aqueous conversion of [TaO(OH)4(H2O)]⁻ (distorted octahedral, singlet) to [TaO(OH)4]⁻ (trigonal bipyramidal, singlet), H₂O(l) used to balance the equation
functional: PBE0-D3(BJ)/SMD//B3LYP-D4 with no outer waters
remark: not checked against measurements
standard free energy change ΔG° at 25 °C: -6.9 kJ/mol

aqueous conversion of [Cu(C3H2O4)(H2O)2]⁻ (T-shaped, singlet, ligand bound by 1 carboxyl O) to [Cu(C3H2O4)(H2O)]⁻ (T-shaped, singlet, ligand bound by 2 carboxyl O), balanced by liquid water; ligand, in any protonation state: malonate
functional: r²SCAN-D4/SMD//B3LYP-D4 with no outer waters
remark: not checked against measurements
standard free energy change ΔG° at 25 °C: -9.0 kJ/mol

aqueous conversion of [Ni(C7H3NO4)(H2O)3] (octahedral, triplet, ligand bound by 2 carboxyl O and 1 ring N) to [Ni(C7H3NO4)(H2O)4] (octahedral, triplet, ligand bound by 1 carboxyl O and 1 ring N), balanced by liquid water; ligand, in any protonation state: dipicolinate
functional: r²SCAN-D4/SMD//B3LYP-D4 with no outer waters
remark: not checked against measurements
standard free energy change ΔG° at 25 °C: 17.0 kJ/mol

aqueous conversion of [Cu(C5HF6O2)(H2O)2] (distorted tetrahedral, singlet, ligand bound by 2 carbonyl O) to [Cu(C5HF6O2)(H2O)] (T-shaped, singlet, ligand bound by 2 carbonyl O), balanced by liquid water; ligand, in any protonation state: hexafluoroacetylacetonate
functional: r²SCAN-D4/SMD//B3LYP-D4 with no outer waters
remark: not checked against measurements
standard free energy change ΔG° at 25 °C: -3.0 kJ/mol